Calculated properties

According to PBEsol, Bi₂SbGaTe₆ [Pm] has a DOS near EF (about ±0.2 eV) of 0.119 states/eV per atom.